Calculated properties

reaction Rh(acac)(CO)2* → Rh(CO)2* + acac* on Rh(111) precovered with 23.5 B per nm², 1.57 nm² cell, acac: acetylacetonate
functional: harmonic transition-state theory on r2SCAN+rVV10//rev-vdW-DF2
remark: the same calculation in rev-vdW-DF2 missed its lab check on clean surfaces' barriers; the layer has a lower arrangement that the search missed; the saddle has no imaginary mode on a rigid slab; the surface itself rearranges; the search may have missed a lower arrangement of the layer; the slab's lower magnetic state isn't used; may be too fast, as any rise to the separated fragments isn't counted
log10 γ at 300 °C, γ = reaction probability per gas-surface collision: 0.0

YAl2 (No. 227), randomly distributed Al vacancies, defect-to-lattice-site ratio 5.9:100, corresponding to 9% of the aluminum positions
functional: DFT (PBEsol)
density ρ: 3.89 g/cm^3
volumetric strain with respect to the ideal crystal with an equal number of sites (error bar of at least 0.5 percentage points): -1.1 %

initially bare anatase TiO2(101), after adsorbing 2.6 HBr per nm², 1.16 nm² cell
functional: r2SCAN+rVV10
mean net atomic charge (Bader) of added H with 1 O neighbors: 0.63 e
mean H-O bond length for added hydrogen bonded to 1 O: 0.968 Å

MgO (Fm-3m), Mn on Mg's site, charge +2, 3 unpaired electrons, no free-carrier scattering
functional: PBEsol (partly with r2SCAN force constants) + T-matrix and Boltzmann transport
remark: the same calculation in r2SCAN missed its lab check on dopants that give free carriers; the defect's scattering is probably a little low; leaves out scattering by the defect's spin or reorientation
lattice thermal conductivity κL (300 K, 1e17 defects/cm³): 54.2 W/m·K
phononic thermal conductivity at room temperature with 1 × 10¹⁸ defects per cubic centimeter: 54.1 W/m·K
phonon thermal conductivity at room temperature and a defect density of 1 × 10¹⁹ cm⁻³: 52.8 W/m·K
lattice contribution to the thermal conductivity at room temperature with 1 × 10²⁰ defects per cm³: 44.2 W/m·K
κph (T = 300 K, n_def = 1 × 10²¹ cm⁻³): 25.1 W/m·K

amorphous Al2O3 bearing 7.2 OH groups per square nanometer, N atom (bonded to C and N, and to Al of the surface) of intact adsorbed 1,2,4-triazole, surface coverage 0.90 nm⁻²
functional: r2SCAN ΔSCF on r2SCAN+rVV10 geometries
remark: not checked against measurements; one small patch, and a learned potential made the glass; the surface is metastable, as it has a lower form
core-level N 1s binding-energy shift (relative to N bonded to C and N in gaseous triazole): 0.27 eV
initial-state part of the N 1s shift (relative to N bonded to C and N in gaseous triazole): 1.36 eV
final-state (screening) part of the N 1s shift (relative to N bonded to C and N in gaseous triazole): -1.09 eV

polar orthorhombic (Pca21) ZrO2 with Gd on 6.25% of the cation sites, Si on 3.12% of the cation sites and compensating vacancies on 1.56% of the O sites, stress-free, one quasi-random Zr29Gd2SiO63 cell, uniform polarization reversal with oxygen crossing the cation planes, through Pbcm
functional: DFT (r2SCAN)
remark: the same calculation in r2SCAN+rVV10 missed its lab check; real films switch at far lower fields
intrinsic Ec from the steepest slope of the path (forward): 16.5 MV/cm
intrinsic coercive field from the maximum slope of the switching path, backward: 18.8 MV/cm

Ru_Sc substitution at the Σ5 (310)[001] STGB in Cu3Au-type Al3Sc, with 1.89 solute atoms per square nanometre
functional: DFT (r2SCAN)
shortest Ru–Al interatomic distance: 2.41 Å
shortest Ru–Sc interatomic distance: 2.61 Å
additional expansion perpendicular to the boundary plane vs. the clean boundary: -0.07 Å

interstitial Mo in amorphous Nb2O5, in charge state +1, EF = (E_VBM + E_CBM)/2, averaged over the most favourable site per cell
functional: PBEsol on r2SCAN geometries
remark: not checked against measurements; a learned potential made the glass
E_sol vs. bulk Mo: -0.56 eV
solution energy relative to a free molybdenum atom: -7.67 eV

inward diffusion of B at the ferromagnetic Co(0001) surface, 2.1 B atoms/nm², from its most stable site up to 2.15 Å deep to that 2.15 to 4.3 Å deep
functional: rev-vdW-DF2
remark: not checked against measurements; a lower route may have been missed
energy barrier for the entire pathway, neglecting zero-point vibrational energy: 1.88 eV
zero-point energy correction to the barrier: 0 eV
rate prefactor ν at 300 °C: 5.6e+12 s⁻¹

a-InGaZnO4 cooled at a rate of 3 × 10¹² K/s, Ga atom (bonded to 5 O at 1.89 to 2.10 Å), defect-free quenched configuration #1
functional: r2SCAN with semicore states
remark: such values missed their lab check; a learned potential made the glass
NQCC C_Q for Ga-71: -12.3 MHz

gas-phase dissociative ionization e⁻ + P(vinyl) → P⁺ + C2H3 + 2 e⁻
functional: PBE0-D3(BJ)//ωB97X-D3(BJ)
remark: not checked against measurements
0 K thermochemical threshold energy: 14.15 eV

Mo6YSe8 (No. 148), at the r2SCAN equilibrium geometry
functional: r2SCAN + Boltzmann transport with a constant mean free path
remark: this method missed its lab check; the mean Hall coefficient's sign depends on the scattering that is assumed; the bands' parts of the mean Hall coefficient nearly cancel, so unequal scattering could change even its sign; so anisotropic that a polycrystal's value can lie far from the mean
normal Hall coefficient at 295 K (low field along a, negative for n-type conduction): 10.1 ×10⁻¹⁰ m³/C
initial slope dρ_H/dB of the ordinary Hall resistivity at 295 K for B ∥ c (negative if electron-like): -21.4 ×10⁻¹⁰ m³/C
directionally averaged low-field Hall coefficient R0 at T = 295 K: -0.373 ×10⁻¹⁰ m³/C

GaAs (F-43m), Se on As's site at the antiphase boundary on (110), after sliding sideways from the ideal structure, charge +1
functional: r2SCAN (VASP)
remark: not checked against measurements
segregation energy at the site closest to the fault plane (negative = bound): 0.387 eV
segregation energy at the lowest-energy site near the fault (negative = bound): -0.042 eV

non-crystalline In-Ga oxide of metal composition In:Ga = 1:2, O atom (bonded to 3 Ga; to 1 In and 2 Ga without the defect; 2.89 Å from the defect) at an O vacancy (charge 0; the missing O was bonded to 1 In and 2 Ga; nearest metals Ga at 1.4 Å, Ga at 2.0 Å, In at 2.1 Å, Ga at 3.4 Å and Ga at 3.4 Å)
functional: HSE06 on r2SCAN geometries
remark: such values missed their lab check; a learned potential made the glass
oxygen-17 quadrupolar coupling C_Q: 6.63 MHz

net deposition reaction MoF6 (g) + 3⁄2 CH3OH (g) -> Mo (s) + 3⁄2 CO (g) + 6 HF (g)
functional: ωB97M-V with measured sublimation enthalpies
remark: this method missed its lab check
ΔH_rxn(298 K): 0.94 eV

reaction Ru(EtCp)(dmpd)* → Ru(CH3C(CH)CHC(CH2)CH3)(EtCp)* + H* on Ru(0001) precovered with 3.8 NH per nm², 1.59 nm² cell, dmpd: 2,4-dimethylpentadienyl
functional: RPBE//rev-vdW-DF2
ETS(covered) − ETS(clean), both relative to the gas phase: 0.97 eV

monoclinic ZrO2 (No. 14), Si_Zr-Va_O, net charge +2, at one O lattice position having 4 Zr atoms 2.15 to 2.27 Å away and another having 3 Zr atoms 2.05 to 2.16 Å away
functional: DFT (r2SCAN)
atoms-in-molecules (AIM) charge of one oxygen atom 0.4 Å from the defect's center: -1.53 e
atoms-in-molecules (AIM) charge of one oxygen atom 2.3 Å from the defect's center: -1.50 e
atoms-in-molecules (AIM) charge of one zirconium atom 2.3 Å from the defect's center: 2.65 e
atoms-in-molecules (AIM) charge of one oxygen atom 2.5 Å from the defect's center: -1.50 e
atoms-in-molecules (AIM) charge of one oxygen atom 2.6 Å from the defect's center: -1.29 e
atoms-in-molecules (AIM) charge of one oxygen atom 2.7 Å from the defect's center: -1.51 e

clean (100)-oriented TiN surface, reaction MoOCl4 → MoOCl3* + Cl* at a full inhibitor layer of bis(dimethylamino)dimethylsilane (bound by SiMe2(NMe2)2 → SiC4H12N* + C2H6N*; 1.1 per nm²), A = 1.78 nm² per cell
functional: r2SCAN+rVV10
transition-state Bader charge of the reacting Ti atom: 1.78 e
transition-state Bader charge of the reacting Mo atom: 1.44 e
transition-state Bader charge of the reacting Cl atom: -0.70 e

otherwise H-covered Si(001)-2×1, reaction SiH2* → Si* + H2(g) (elimination from an adsorbed fragment; the group's H leaves with one of its own H atoms) bridging the two atoms of one dimer (Si and Si), 2.36 nm² cell
functional: RPBE//r2SCAN+rVV10
remark: not checked against measurements; a higher saddle may lie on the way
barrier height: 1.84 eV
barrier for the back reaction out of an intermediate: 1.20 eV

iridium acetylacetonate complex Ir(acac)3 adsorbed on Ir(111), acac: acetylacetonate
functional: detailed balance with unit sticking on r2SCAN+rVV10//rev-vdW-DF2
remark: the same calculation in rev-vdW-DF2 missed its lab check on binding energies
log10 k_des (s⁻¹) at 200 °C: -10.1
log10 k_des (s⁻¹) at 300 °C: -4.4
log10 k_des (s⁻¹) at 400 °C: -0.4

beta-Ga2O3 (No. 12), point defect Va_Ga, Ga site, CN = 4 (O), d_avg = 1.84 Å, M = 1 μB (q = -2), 0 μB (q = -3), metastable at q = -3
functional: DD-r2SCAN
remark: one charge is never the lowest (negative U); an unsure charge correction; the host also self-traps holes; from an extrapolated curve; such barriers missed their lab check, and real ones can be far lower
ΔEb for hole capture, q = -3 (classical, from potential energy curves along the configuration coordinate): 0.82 eV

interstitial N inside the layer of free-standing monolayer WSi2N4
functional: dielectric-dependent range-separated hybrid r2SCAN
remark: the same atoms are lower as another defect; an unsure charge correction; such values missed their lab check
transition level ε(-1/-2) measured from the VBM: 3.40 eV
transition level ε(-1/-2) measured down from the CBM: -0.14 eV
(-1/-2) transition level referenced to vacuum: -2.39 eV

methylated a-SiO2 representing SiOCH, with surface densities of 2.8 nm⁻² for Si-CH3 and 1.4 nm⁻² for OH, ethanethiol adsorbed, A = 1.45 nm² per cell
functional: optB88-vdW//r2SCAN+rVV10
remark: not checked against measurements; one patch of a glass that a learned potential made; the slab may have a lower form
non-dissociative adsorption energy (negative if bound): -0.78 eV

gaseous TaCl2Br⁺, doublet, cation of: bromodichlorotantalum
functional: ωB97X-D3(BJ)
zero-point vibrational energy (ZPVE): 0.093 eV

Cu4BaAs2 (No. 166), at the r2SCAN equilibrium geometry
functional: r2SCAN with spin–orbit coupling
specific Sharvin conductance, (0001) plane: 0.183 ×10¹⁵ S/m²
specific Sharvin conductance, (10-10) plane: 0.243 ×10¹⁵ S/m²
specific Sharvin conductance, (11-20) plane: 0.240 ×10¹⁵ S/m²
specific Sharvin conductance, (10-11) plane: 0.245 ×10¹⁵ S/m²

thermal ALD of CuAl2 on Al-terminated θ-CuAl2(001) from [CuCl]3, then Al(C2H5)3, doses: 10 Pa for 2 s then 100 Pa for 10 s, with 5 s purges
functional: a mean-field microkinetic model on rev-vdW-DF2 (worse than guessing on published processes)
remark: this model missed its lab check; growth from the precursor alone may be false; saturation is unsure, as dense layers rebuild the surface; unlimited, CVD-like growth from an endless supply of gas, off the film's composition; the amount may depend on the film's assumed reach; the co-reactant alone keeps depositing its own metal
net Al deposition per ALD cycle at 400 °C: 480 atoms/nm²
net Cu deposition per ALD cycle at 400 °C: 82 atoms/nm²

single Na atom on free-standing monolayer 1H-WSe2 with one Se of the top layer substituted by O, adatom site after deposition from below
functional: r2SCAN+rVV10
q_Bader(Na): 0.90 e
minimum Na–Se distance: 2.85 Å

GaF3 (01-12) facet at its site of sixfold coordination, reaction Ga(hfac)* + F* + Hhfac(g) → Ga(hfac)2* + HF(g) at a top Ga atom (originally bonded to 6 F), surface area of 2.01 nm² per cell
functional: HSE06-D3(BJ)//r2SCAN+rVV10
remark: not checked against measurements; a state may be metastable
ligand uptake energy (negative = exothermic): 0.42 eV

amorphous Si3N4 with 4.3 NH2 and 4.3 NH per 100 Å² of surface, reaction N-H* + HfCl4 → N-HfCl3* + HCl at a full inhibitor layer of HCOOH (bound by HCOOH + NH2* → CHO2* + NH3; 4.3 per nm²), less one molecule per cell,, A = 1.16 nm² per cell
functional: ωB97M-V//r2SCAN+rVV10
remark: not checked against measurements; its edge-sharing tetrahedra may be unusually reactive; one patch of a glass that a learned potential made; the slab has a lower form
energy of the transition state with respect to the separated reactants: -0.05 eV
ΔE‡ (from the adsorbed state): 1.62 eV
increase in TS energy caused by the inhibitor, relative to the uninhibited surface, each at its best site: 1.28 eV
ΔE_rxn (separated reactants → adsorbed products): -0.33 eV
reaction energy from the separated reactants to the separated products: 0.14 eV

wurtzite AlN with As replacing N at the 180° domain wall on (10-10), inversion boundary IDB* with zigzag structure, defect with q = 0, periodic wall area 185 Å² per defect
functional: PBEsol on r2SCAN+rVV10 geometries
remark: not checked against measurements; a deeper place may be missing
Eb to the domain wall (positive if attractive): 0.046 eV

H-covered 2×2 InP(001) surface, reaction AsH3(g) + H* → AsH2* + H2(g) (exchange with a surface group; the molecule's H atom bonds to the surface group's H atom, and the rest of the molecule stays on the surface) at a surface P atom, one H adsorbed on each dimer, 1.39 nm² slab cell
functional: r2SCAN+rVV10
remark: not checked against measurements
transition-state energy relative to the adsorbed state: 1.46 eV
ETS − E(separated reactants): 1.11 eV
ΔE‡_rev (adsorbed products): 0.81 eV
maximum uphill energy along the full pathway through desorption, from any state to any later one: 1.46 eV

KNb4O6 (P4/mmm), r2SCAN structure
functional: r2SCAN with spin–orbit coupling + Boltzmann transport with a constant relaxation time
remark: the same calculation in r2SCAN missed its lab check on Hall coefficients for a constant mean free path
normal Hall coefficient at 295 K (low field along a, negative for n-type conduction): 1.40 ×10⁻¹⁰ m³/C
initial slope dρ_H/dB of the ordinary Hall resistivity at 295 K for B ∥ c (negative if electron-like): 3.11 ×10⁻¹⁰ m³/C
directionally averaged low-field Hall coefficient R0 at T = 295 K: 1.97 ×10⁻¹⁰ m³/C